Computed values

When a (100)-oriented surface of tetragonal AlCuNi (I4mm, tetragonal) (5.8 Å film) is calculated with PBEsol (remark: doubtful), the DOS near E_F (about ±0.2 eV) is 0.494 states/eV per atom. We ran PBEsol+SOC on a (111)-oriented surface of cubic Sn3Y (Pm-3m, cubic) (8.0 Å film) (remark: doubtful) and found that its DOS near E_F (about ±0.2 eV) is 0.367 states/eV per atom. When a (11-20)-oriented surface of AlB2-type ZrB2 (6.3 Å film) is calculated with r²SCAN (remark: doubtful: the k-mesh, or the interpolation on it, may be too coarse), the DOS near E_F (about ±0.2 eV) is 0.332 states/eV per atom. We ran r²SCAN on the (11-20) surface of ZnAl3C3 (R3m) (6.8 Å film) and found that its DOS near E_F (about ±0.2 eV) is 0.412 states/eV per atom. When trigonal Co2PdSi6 (P-3m1, trigonal) is calculated with optB86b-vdW, the DOS near E_F (about ±0.2 eV) is 0.251 states/eV per atom. When the (100) surface of GdNiSi (P4/nmm) (10.1 Å film) is calculated with PBEsol, the DOS near E_F (about ±0.2 eV) is 0.928 states/eV per atom, the spin polarisation near the Fermi level is 3.35 % and the highest spin magnetic moment among all atomic sites is 6.874 Bohr magnetons. When a (001)-oriented surface of beta-tin Si (I41/amd, tetragonal) (8.6 Å film) is calculated with PBEsol (remark: doubtful), the DOS near E_F (about ±0.2 eV) is 0.523 states/eV per atom. We ran PBE on a (0001) film of AgMg3 (about 12 Å thick, with Zn for the outermost Ag) (remark: doubtful) and found that its DOS near E_F (about ±0.2 eV) is 0.354 states/eV per atom. When rhombohedral Al2CS (R3m, rhombohedral) is calculated with PBEsol, the DOS near E_F (about ±0.2 eV) is 0.145 states/eV per atom. When a (110)-oriented surface of cubic ZrC (10.0 Å film) is calculated with optB86b-vdW, the DOS near E_F (about ±0.2 eV) is 0.334 states/eV per atom. We ran PBE on the (11-20) surface of HfTiN2 (P-6m2) (7.6 Å film) and found that its DOS near E_F (about ±0.2 eV) is 0.603 states/eV per atom. We ran r²SCAN on monoclinic Cr5W2 (C2/m, monoclinic) and found that its DOS near E_F (about ±0.2 eV) is 0.618 states/eV per atom.